formula  space group  case  theory  remark  result
monoclinic ZrO2  P21/c  Ru on Zr's site, charge 0, spin 1, about C1 symmetry, nucleus: Zr with 7 O at 2.06 to 2.30 Å, 3.34 Å from the atom with the most spin  PBEsol on HSE06 geometries  not checked against measurements  ⁹¹Zr nuclear quadrupole coupling constant (NQCC) -26.4 MHz
ordered Hf0.5Zr0.5O2  Pc  nearest-neighbor Mg_Hf–W_Hf pair, polar orthorhombic phase, Hf and Zr in alternate (001) planes, charge +1, spin 1/2, about C1 symmetry, nucleus: Zr with 7 O at 2.02 to 2.28 Å, 2.28 Å from the atom with the most spin  HSE06 hybrid DFT  -  ⁹¹Zr nuclear quadrupole coupling constant (NQCC) -34.3 MHz; nuclear quadrupole coupling asymmetry η 0.14; local spin population from Voronoi analysis -0.011 electrons; net s-electron spin within the atom's projector augmented-wave sphere -0.002 electrons; Np↑ − Np↓ in the atom's PAW sphere -0.001 electrons; Nd↑ − Nd↓ in the atom's PAW sphere -0.008 electrons